Compound	Symmetry	Case	Theory	Remark	Result	experiment
sapphire (Al2O3)	-	gold in an interstitial position, M_tot = 0 μ_B at q = +5, M_tot = 1 μ_B at q = +4	r2SCAN	the same atoms are lower as another defect; one charge is never the lowest (negative U); an unsure charge correction; one charge would lose its carrier to a band; this method missed its lab check	transition level (5+/4+) above Ev -0.48 eV; transition level (5+/4+) below Ec 7.63 eV	-
V-on-W substitutional defect in freestanding 1L-WSe2 (2H, biaxial strain ε = +4%)	-	-	r²SCAN+rVV10	such values missed their lab check	donor level (+/0) above Ev -0.32 eV; donor level (+/0) below Ec 1.43 eV; Fermi-level position of the +1/0 charge-state transition, with the vacuum level as zero -5.72 eV; acceptor level (0/-) above Ev 0.57 eV; acceptor level (0/-) below Ec 0.54 eV; Fermi-level position of the 0/-1 charge-state transition, with the vacuum level as zero -4.83 eV	-
beta-SiC	-	aluminum atom occupying a carbon lattice site	r²SCAN with HSE06 band edges	a charge may not be stable; an unsure finite-size correction; this method missed its lab check	transition level (5+/4+) above Ev 0.11 eV; transition level (5+/4+) below Ec 2.12 eV	-
ZrO2	Pca21	Pd on Zr's site	G₀W₀@r²SCAN + r²SCAN relaxation energies	less sure for a partly filled d or f shell; the host's gap may be too narrow; not converged with the cell's size; not checked against measurements	donor level (+/0) above Ev 0.63 eV; acceptor level (0/-) above Ev 2.04 eV; double acceptor level (-/2-) above Ev 2.77 eV; triple acceptor level (2-/3-) above Ev 3.79 eV; transition level (3-/4-) above Ev 4.14 eV	-
ZnSe	-	cobalt atom occupying a zinc lattice site	r²SCAN with HSE06 band edges	less sure for a partly filled d or f shell; the host's gap may be too narrow; this method missed its lab check	acceptor level (0/-) above Ev 2.23 eV; acceptor level (0/-) below Ec 0.20 eV	-
Ti substituting for Mo in free-standing monolayer 2H-MoTe2	-	-	dielectric-dependent range-separated hybrid r²SCAN	such values missed their lab check	double acceptor level (-/2-) above Ev 1.51 eV; double acceptor level (-/2-) below Ec 0.39 eV; Fermi-level position of the -1/-2 charge-state transition, with the vacuum level as zero -3.88 eV	-
polar orthorhombic HfO2	Pca21	selenium atom occupying an oxygen lattice site, at the 4a Wyckoff position with 3 Hf + 1 O neighbours, average distance 2.21 Å	DD-RSH-CAM	-	transition level (4+/2+) above Ev 2.04 eV; transition level (4+/2+) below Ec 5.06 eV; transition level (2+/0) above Ev 2.74 eV; transition level (2+/0) below Ec 4.36 eV	-
monoclinic InGaZnO4	P2/m	vacancy–aluminum complex (V_O–Al_Zn), no cation disorder, O site with first shell of 3 In + 1 Zn at mean distance 2.12 Å, net spin moment 0 μB in charge state +3 and 1 μB in charge state +2	HISS	one charge is never the lowest (negative U); the pair isn't bound at some charges; this method missed its lab check	triple donor level (3+/2+) above Ev 3.22 eV; triple donor level (3+/2+) below Ec 0.82 eV	-
rhombohedral MoS2	-	tin atom occupying a sulfur lattice site, site 3a, first coordination shell 3 × Mo, average site–Mo distance 2.40 Å	HSE06	-	acceptor level (0/-) above Ev 0.50 eV; acceptor level (0/-) below Ec 0.84 eV; double acceptor level (-/2-) above Ev 0.85 eV; double acceptor level (-/2-) below Ec 0.49 eV	-
N_Cl in free-standing monolayer β-ZrNCl	-	-	dielectric-dependent range-separated hybrid r²SCAN	such values missed their lab check	double donor level (2+/+) above Ev 0.69 eV; double donor level (2+/+) below Ec 3.19 eV; Fermi-level position of the +2/+1 charge-state transition, with the vacuum level as zero -7.28 eV; donor level (+/0) above Ev 1.96 eV; donor level (+/0) below Ec 1.92 eV; Fermi-level position of the +1/0 charge-state transition, with the vacuum level as zero -6.01 eV	-
tetragonal PbTiO3	-	indium atom occupying a lead lattice site	HSE06	the host's gap is unsure; not checked against measurements	transition level (+/-) above Ev 2.05 eV; transition level (+/-) below Ec 1.10 eV	-
MgO	-	boron atom occupying an oxygen lattice site	HSE06	the host's gap may be too narrow	transition level (4+/3+) above Ev 1.64 eV; transition level (4+/3+) below Ec 4.90 eV; transition level (3+/0) above Ev 3.48 eV; transition level (3+/0) below Ec 3.06 eV; acceptor level (0/-) above Ev 4.86 eV; acceptor level (0/-) below Ec 1.68 eV	-
As substituting for Se in free-standing monolayer 2H-MoSe2	-	-	dielectric-dependent range-separated hybrid r²SCAN	depends on the cell's size; such values missed their lab check	donor level (+/0) above Ev 0.10 eV; donor level (+/0) below Ec 2.33 eV; Fermi-level position of the +1/0 charge-state transition, with the vacuum level as zero -5.88 eV	-
α-quartz SiO2	-	bismuth atom occupying a silicon lattice site	r²SCAN with HSE06 band edges	spin-orbit coupling matters here, and is left out; a charge may not be stable; an unsure finite-size correction; may be too deep; the host's gap may be too narrow; this method missed its lab check	transition level (-/3-) above Ev 7.66 eV; transition level (-/3-) below Ec 0.13 eV	-
beta-Si3N4	-	carbon–boron complex (C_N–B_Si), most favourable atomic arrangement for each defect charge	r2SCAN	not checked against measurements	acceptor level (0/-) above Ev 0.90 eV; pressure coefficient of the (0/-1) charge transition level with respect to the valence band edge 15 meV/GPa; pressure coefficient of the (0/-1) transition level relative to the conduction band, as depth below the CBM 0 meV/GPa	-
Si	-	tantalum in an interstitial position, M_tot = 3 μ_B at q = +2, M_tot = 2 μ_B at q = +1	HISS	the spin is unsure; this method missed its lab check	double donor level (2+/+) above Ev 0.49 eV; double donor level (2+/+) below Ec 0.93 eV	Si (Fd-3m): defect level above the valence band = 0.24 eV (for Ta, double donor, interstitial), defect level above the valence band = 0.19 eV (for Ta, double donor, probably interstitial)